Calculated properties

Q: What does r2SCAN give for Ag₂ZnSiTe₄ (No. 82) (on the lattice of Ag2ZnTiTe4)?
A: The ⟨d_NN⟩ is 2.640 Å and the average distance from the Si site to its 4 nearest neighbors is 2.560 Å.

Q: What does r2SCAN give for Hg4CdSe4Te (Imm2) (on the lattice of Hg4ZnSe4Te)?
A: The ⟨d_NN⟩ is 2.654 Å and the average distance from the Cd site to its 4 nearest neighbors is 2.699 Å.